[NiCl2(OH)(H2O)3]- (solvent: water), octahedral, S = 1 | ωB97M-V/SMD//B3LYP-D4 with no outer waters | Ni charge in Knizia's intrinsic atomic orbital scheme 1.30 e | average intrinsic atomic orbital (IAO) charge per Cl ligand -0.81 e | mean IAO partial charge on the H₂O ligands 0.02 e | net charge of the coordinated OH group in the intrinsic atomic orbital basis -0.75 e | maximum hydrogen IAO charge 0.425 e | Ni spin population 1.75
the aqueous oxidation of the Si-H bond of Si(GeH3)(SiH3)(OH)-H (a cluster model of SiGe) by peracetic acid, 3 further explicit waters, etchant at 1 mol/L, a second alternative to the lowest path found, one-step oxidation | PBE0-D3(BJ)/SMD//B3LYP-D4 (remark: this method missed its lab check) | Gibbs free energy of activation ΔG‡ at 25 °C for the greatest climb from the reactants or any previously reached minimum 99.0 kJ/mol
Ca substituting for Ba at the 180° domain wall on (100) in tetragonal BaTiO3, pseudomorphic to SrTiO3, q = 0, defect coordinates (0, 0, 0) referred to the non-polar parent structure, defect coverage of one per 65 Å² of wall, planar wall displacement | r2SCAN+rVV10 (remark: not checked against measurements; the defect partly reverses its neighbours) | energy barrier for the domain wall to step through the defect in the easier direction 0.237 eV | ΔE‡ of the domain-wall step through the defect, harder direction 0.400 eV | overall energy barrier for the domain wall to pass the defect, easier direction 0.401 eV | ΔE_barrier for the DW to pass the defect, overall, harder direction 0.401 eV
Si-rich a-SiN:H with 13 at.% H (Si52N56H16 model), reaction Si-Si + HF → Si-F + H-Si of one molecule with one Si-Si bond, selected typical bond: 2.33 Å, target Si coordination: 3 N and 1 Si, leaving Si coordination: 2 N and 2 Si, angles to the bond at the leaving atom: 102°, 111°, 134° | transition-state theory on r2SCAN+rVV10 (remark: not checked against measurements; the glass is a bond-switching model; other bonds change too; may be several orders of magnitude too high; no tunnelling or back reaction) | log10 of the rate constant in s⁻¹ from the pre-reaction complex at 25 °C -15.6 | log10 per-bond rate (s⁻¹, equilibrated with 1 bar of gas, 25 °C) -15.7
SrPd5 in P6/mmm | r2SCAN with spin–orbit coupling (remark: not checked against measurements) | electron-phonon coupling constant λ 0.374 | a-axis transport EPC constant 0.373 | transport electron-phonon coupling constant λtr along c 0.436 | logarithmic mean phonon energy, ω_log 10.6 meV
Ga2O3 in the amorphous phase, Ga atom (bonded to 5 O; 3.77 Å from the defect) at an O vacancy holding one H (charge -1; as H on metal; the missing O was bonded to 3 Ga; nearest metals Ga at 1.3 Å, Ga at 1.8 Å, Ga at 2.5 Å, Ga at 3.0 Å and Ga at 3.1 Å) | LAK on r2SCAN geometries (remark: such values missed their lab check; a learned potential made the glass; metals trap two of the electrons, and in HSE06 such forms are almost never as stable as charge +1) | ⁷¹Ga quadrupolar coupling constant C_Q -15.0 MHz
bare Pt(111) slab, reaction MoCp2H2 → MoH2(C5H5)* + C5H5* (MoCp2H2 = bis(cyclopentadienyl)dihydridomolybdenum), in-plane cell area 1.07 nm², pressure of the gas 10 Pa | transition-state theory on rev-vdW-DF2//r2SCAN+rVV10 (remark: this method missed its lab check on sticking probabilities; a higher saddle may lie on the way; its electronic state is in doubt; the adsorbed molecule has a nearly broken bond; the path was followed in a higher electronic state) | Arrhenius activation energy Ea with the adsorbed state as initial state, T = 250 °C 0.37 eV | base-10 logarithm of the unimolecular rate constant from the adsorbed state in s⁻¹ at 250 °C 10.2
two-atom system of uncharged Rb and Os in free space, lowest state found, impact parameter b = 0, vs. Ecm | scalar-relativistic MP2 (remark: not checked against measurements) | turning-point distance for a collision energy of 300 eV 0.942 Å | turning-point distance for a collision energy of 1000 eV 0.698 Å | turning-point distance for a collision energy of 3000 eV 0.513 Å
NiAl in Pm-3m, Ir on Al's site | LAK + defect scattering theory (remark: not checked against measurements) | dρ_0/dc (c → 0) 10.4 μΩ cm per at.%
monoclinic InGaZnO4 (indium gallium zinc oxide) in P2/m, #10, point defect W_{Ga}, cation-ordered cell, M = 0 μB at charge +3, M = 1 μB at charge +2 | HISS (remark: such values missed their lab check) | reorganisation energy λ for q = +3, starting at the q = +2 equilibrium geometry 1.17 eV | Huang–Rhys S of the final charge state +3 after a vertical transition at the geometry of charge state +2 28 | ħω_eff, charge state q = +3, along the +3/+2 configuration coordinate 37 meV | reorganisation energy λ for q = +2, starting at the q = +3 equilibrium geometry 1.20 eV | Huang–Rhys S of the final charge state +2 after a vertical transition at the geometry of charge state +3 30 | ħω_eff, charge state q = +2, along the +3/+2 configuration coordinate 36 meV
beta-Si3N4, point defect Hg_{Si}, total spin moment of 2 μB in the 0 charge state and 1 μB in the -1 charge state | DD-r2SCAN (remark: from an extrapolated curve; such barriers missed their lab check, and real ones can be far lower) | classical activation energy for hole capture at charge -1, from the CC diagram 0.35 eV
the gas-phase reaction WOF4 + SiH4 → W(O)HF3 + SiH3F | CCSD(T)//PBE0-D3(BJ) (remark: not checked against measurements) | ΔH_298K for the reaction 8.6 kJ/mol
fluorinated m-HfO2(-111), F areal density 18.3 × 10¹⁴ cm⁻², ligand transfer F* + AlCl(CH3)2 → CH3* + AlFCl(CH3), which hands CH3 to a top Hf atom (originally bonded to 5 F and 3 O; already with 2 CH3 in place of as many F), 1.31 nm^2 surface supercell | ωB97M-V//r2SCAN+rVV10 (remark: r2SCAN+rVV10 missed its lab check on barriers; a higher saddle may lie on the way; a surface atom is also pulled from its site; the barrier may be largely the molecule's release from another site; the starting surface has a lower form; the surface is metastable, as it has a lower form) | reaction barrier with respect to the adsorbed reactant 1.53 eV | ETS − E_separated reactants 0.04 eV | reverse activation energy from the adsorbed products 1.11 eV | overall activation barrier including product desorption (maximum energy increase from any state to a subsequent one) 2.65 eV
gaseous WO2(OiPr)2, name: diisopropoxodioxotungsten | ωB97M-V//ωB97X-D3(BJ) | O 2p character of the orbital vacated on vertical ionization 97 % | root-mean-square orbital radius r_rms of the electron removed by vertical ionization 1.7 Å
interstitial C near the interface of SiO2 on 4H-SiC(11-20), 4.7 Å into the amorphous SiO2 from interface 1, bonded to 2 O + 1 Si at charge +2, bonded to 1 O + 2 Si at charge -2 | TASK (remark: one site in one model; a metastable level in HSE06; includes a wider rearrangement of the stack; the defect moves or rebonds away from this site; not converged with the cell's size; the same calculation in HSE06 missed its lab check) | +2/+1 CTL referenced to the 4H-SiC VBM 1.75 eV | +1/0 CTL referenced to the 4H-SiC VBM 0.31 eV
abstraction reaction MoO2Br2 + H → MoO2Br + HBr in the gas phase | PW6B95-D3(BJ)//ωB97X-D3(BJ) (remark: the same calculation in ωB97M-V missed its lab check on transition metals' reaction enthalpies) | 298 K reaction enthalpy -13.1 kJ/mol
the reaction C6H6* → cyclo[CCHCHCHCHCH]* + H* on Si-terminated hexagonal MoSi2(10-11) | optB88-vdW//rev-vdW-DF2 (remark: not checked against measurements) | reaction energy with each species adsorbed separately -0.19 eV
gas-phase ion-pair formation e⁻ + Sn(vinyl)2 → Sn(vinyl)⁺ + C2H3⁻ + e⁻ | CCSD(T)//ωB97X-D3(BJ) (remark: not checked against measurements) | minimum energy thermochemically required for the reaction at 0 K 8.89 eV
bare Mo(110), bis(ethylcyclopentadienyl)ruthenium adsorbed on a full inhibitor layer of bis(dimethylamino)dimethylsilane (bound by SiMe2(NMe2)2 → SiC6H17N2* + ½ H2; 2.0 per nm²), less one molecule per cell,, 1.54 nm² cell, gas at 10 Pa | transition-state theory on rev-vdW-DF2//r2SCAN+rVV10 (remark: not checked against measurements; with estimated vibrations) | lg θeq for molecular adsorption at 250 °C, with no reactions considered 0.0
H out-diffusion at Si-terminated CoSi2(111), the most weakly bound atom of an adsorbed layer of 10.1 H atoms/nm² (5 per cell), with the others left on the surface, from its most stable site 2.58 to 5.16 Å deep to that up to 2.58 Å deep, no tunneling | rev-vdW-DF2 + harmonic transition-state theory (remark: not checked against measurements; the thin clean slab is slightly more stable with its upper planes slid) | log₁₀ rate constant (s⁻¹) at 200 °C 10.1 | log₁₀ rate constant (s⁻¹) at 300 °C 10.6 | log₁₀ rate constant (s⁻¹) at 400 °C 11.0
Bi-doped SiGe (F-43m, 2.2×10²⁰ cm⁻³, 0.926% of Si sites substituted), neutral dopants arranged periodically in an ordered alloy, fixed undoped r2SCAN cell, without spin-orbit interaction | TASK on r2SCAN geometries (remark: not checked against measurements) | shift of the valence band maximum on doping, referenced to the host atomic cores -0.009 eV | unfolded spectral weight of the valence band maximum 100 % | projection of the VBM state onto Bi 0.7 % | CBM energy of the doped crystal relative to the pristine CBM, after alignment at the host cores -0.036 eV | retained spectral weight at the conduction band minimum (CBM) 95 % | Bi character of the CBM 2.7 %
interstitial Si in amorphous TaC, relaxation started from the biggest holes in the network, averaged over sites | r²SCAN (remark: this method missed its lab check; a learned potential made the glass; the glass settled further at some sites; single hops understate the barrier to diffusion) | lowest hopping barrier (single jump) 1.48 eV | saddle-point solution energy of the lowest-barrier hop vs. bulk Si 1.69 eV
otherwise H-covered Si(001)-2×1 with rebonded SB steps, reaction GeH4(g) → GeH3* + H* (dissociative adsorption) at two neighbouring rebonded atoms at a step's foot (bare Si and bare Si), 4.73 nm² cell | RPBE//r2SCAN+rVV10 (remark: r2SCAN+rVV10 missed its lab check on barriers; other bonds change too; the product isn't quite the equation's) | reverse barrier height Eb,rev 1.07 eV
W(110) + 14.2 O/nm² (adsorbed on the bare surface), reaction 1/2 O2(g) → O(surface), 0.85 nm^2 surface supercell | RPBE//r2SCAN+rVV10 (remark: r2SCAN+rVV10 missed its lab check) | mean ΔE_rxn from zero up to this coverage -3.54 eV | coverage-averaged reaction energy, 10.6 nm⁻² → this coverage -3.09 eV
the gas-phase reaction PH2I → PH + HI | PBE0-D3(BJ) | magnitude of the imaginary vibrational frequency at the first-order saddle point 129 1/cm | length of the P-H bond being cleaved at the first-order saddle point 3.047 Å | length of the P-I bond being cleaved at the first-order saddle point 3.902 Å | transition-state I-H bond length (bond being formed) 1.613 Å
amorphous ternary oxide containing indium and gallium in a mole ratio of 2 to 1, In atom (bonded to 5 O; 3.63 Å from the defect) at interstitial H (charge +1; as a hydroxyl; nearest metals Ga at 2.4 Å, In at 2.7 Å, Ga at 2.8 Å, Ga at 3.0 Å and In at 3.2 Å) | HSE06 on r2SCAN geometries (remark: such values missed their lab check, which had only other elements; a learned potential made the glass) | QCC C_Q for In-115 269 MHz
gas-phase ion-pair formation e⁻ + AlH(OMe)2 → Al(OMe)2⁺ + H⁻ + e⁻ | CCSD(T)//ωB97X-D3(BJ) (remark: not checked against measurements) | minimum energy thermochemically required for the reaction at 0 K 9.76 eV
uncovered Ru(0001) surface, reaction Pt(MeCp)Me3 → Pt(MeCp)Me2* + Me* (dissociative adsorption), periodic surface cell, 1.01 nm² | rev-vdW-DF2//r2SCAN+rVV10 (remark: r2SCAN+rVV10 missed its lab check on barriers; a barrierless path may exist; a lower path may exist; the path was followed in a higher electronic state) | activation energy with respect to the adsorbed reactant 0.33 eV | ETS − E(separated reactants) -0.57 eV | reverse barrier height Eb,rev 0.25 eV | maximum uphill energy along the reaction pathway, from any state to any later one 0.33 eV
wurtzite Al0.67Sc0.33N doped with 16.7% Lu on the cation sites, 0 GPa, Al24Sc16Lu8N48 quasirandom supercell, single configuration | r²SCAN | piezoelectrically stiffened longitudinal sound velocity along the c axis 6.87 km/s
an isolated pair of neutral Br and Re atoms, lowest electronic state found, head-on collision, by centre-of-mass energy | scalar-relativistic ωB97M-V (remark: not checked against measurements) | turning-point distance for a collision energy of 300 eV 0.924 Å | turning-point distance for a collision energy of 1000 eV 0.682 Å | turning-point distance for a collision energy of 3000 eV 0.505 Å
Te-for-Se substitution in a freestanding 1T-phase SnSe2 monolayer | dielectric-dependent range-separated hybrid r2SCAN (remark: such values missed their lab check) | (+2/0) CTL above the VBM 0.44 eV | (+2/0) CTL below the CBM 1.92 eV | absolute (+2/0) transition level (vacuum level = 0) -6.60 eV
the asymmetric 38° grain boundary (-1 0 -2)/(-3 0 -1) in C54 TiSi2, with a the shortest axis and c the longest | r2SCAN + Landauer transport (remark: this method missed its lab check on pure metals' clean boundaries; a form of nearly equal energy has another resistance) | area-normalized resistance 2.12 fΩ m² | average electron reflection coefficient, incident from the (-1 0 -2) grain 55.1 % | average electron reflection coefficient, incident from the (-3 0 -1) grain 59.1 % | conductance per area from the Landauer formula 0.2698 ×10¹⁵ S/m²